Q: What does DFT (LDA) give for CoSn2Si2 (C2/m) (remark: doubtful: it includes the strain energy of another functional's geometry)?
A: The heat of formation is 0.00 eV per atom.

Task: estimate the hybrid DFT (HSE06) result for Li2Sc2SiS6 (Cc).
Answer: heat of formation -1.55 eV per atom

Q: What does DFT (LDA) give for Cd3Hg2SSe4 (R3m) (remark: doubtful: it includes the strain energy of another functional's geometry)?
A: The heat of formation is -0.39 eV per atom.

Q: What does vdW-DF-cx give for CoGeO3 (Cmcm) (remark: not the ground state; doubtful: it includes the strain energy of another functional's geometry)?
A: The heat of formation is -1.25 eV per atom.

Q: What does r²SCAN+D3(BJ) give for C6H8N3O5Re (P-1)?
A: The heat of formation is -0.62 eV per atom.

Q: What does DFT (PBEsol) give for MnAg3 (I4/mmm) (remark: not the ground state)?
A: The heat of formation is 0.21 eV per atom.

Task: estimate the DFT (PBEsol) result for CoNiFe6 (Cmmm).
Answer: heat of formation 0.02 eV per atom

Q: What does hybrid DFT (HSE06) give for ScHfIrCo (F-43m) (remark: doubtful: it includes the strain energy of another functional's geometry)?
A: The heat of formation is -0.97 eV per atom.

Q: What does OFR2 give for TiCo4Pt (F-43m) (remark: doubtful: it includes the strain energy of another functional's geometry)?
A: The heat of formation is -0.29 eV per atom.

Task: estimate the rVV10 result for Bi2AlSbTe6 (Pm).
Answer: heat of formation -0.20 eV per atom

Task: estimate the DFT (PBEsol) result for Cu5Li4 (I4/mmm).
Answer: heat of formation 0.01 eV per atom

Q: What does r²SCAN+D3(BJ) give for C28H14F2N4 (P-1)?
A: The heat of formation is -0.04 eV per atom.

Q: What does optPBE-vdW give for ZrPt3Ge4 (Pm) (remark: doubtful: it includes the strain energy of another functional's geometry)?
A: The heat of formation is -0.42 eV per atom.

Q: What does DFT (LDA) give for Ti2Fe2In (P4/mbm) (remark: doubtful: it includes the strain energy of another functional's geometry)?
A: The heat of formation is -0.18 eV per atom.

Q: What does DFT (LDA) give for Hg3MgSTe3 (R3m)?
A: The heat of formation is -0.33 eV per atom.

Q: What does DFT (r2SCAN) give for Ca2PtCuAl4 (Amm2)?
A: The heat of formation is -0.65 eV per atom.

Q: What does optPBE-vdW give for MnCoNi14 (Amm2) (remark: doubtful: it includes the strain energy of another functional's geometry)?
A: The heat of formation is 0.00 eV per atom.

When GeSe2 (phase not stated) is measured, the formation enthalpy is -90 kJ/mol (298 K).
Q: What does optB88-vdW give for GeSe2 (P41212) (remark: doubtful: it includes the strain energy of another functional's geometry)?
A: The heat of formation is -0.16 eV per atom.

Task: estimate the DFT (PBEsol) result for NaCuZrSe3 (Cmcm).
Answer: heat of formation -1.07 eV per atom

Task: estimate the PET-MAD-S 1.6 (machine-learned potential) result for Pd2AgSn (Pmmm).
Answer: heat of formation -0.30 eV per atom

Task: estimate the PBEsol+D3(BJ) result for AgAlSe2 (R3m).
Answer: heat of formation -0.34 eV per atom

Q: What does AM05 give for Tl2PbMo2O8 (R-3m) (remark: doubtful: it includes the strain energy of another functional's geometry)?
A: The heat of formation is -1.68 eV per atom.

Q: What does PET-MAD-S 1.6 (machine-learned potential) give for ZrTi2W (P4/mmm)?
A: The heat of formation is 0.03 eV per atom.

Q: What does hybrid DFT (HSE06) give for Au8Zn2Tl (C2/m)?
A: The heat of formation is -0.09 eV per atom.

Task: estimate the MS-B86bl result for NbW4Si3C8 (P3m1).
Answer: heat of formation 0.39 eV per atom

Q: What does DFT (r2SCAN) give for CaCuSb2 (P4/nmm)?
A: The heat of formation is -0.55 eV per atom.

Q: What does DFT (PBEsol) give for InGaAlAs3 (P3m1)?
A: The heat of formation is -0.29 eV per atom.

Q: What does PET-OMAD-S (machine-learned potential) give for Hf6GaSi (P-6m2)?
A: The heat of formation is -0.29 eV per atom.

Q: What does BLYP give for NiAgCu2In2 (P3m1)?
A: The heat of formation is 0.07 eV per atom.

Task: estimate the vdW-DF result for Ag2HgGeS4 (I-42m).
Answer: heat of formation -0.42 eV per atom

Task: estimate the PET-MAD-S 1.6 (machine-learned potential) result for Mg4Pd3In (P4/mmm).
Answer: heat of formation -0.58 eV per atom

Task: estimate the optB88-vdW result for Fe3As (Pm-3m).
Answer: heat of formation 0.05 eV per atom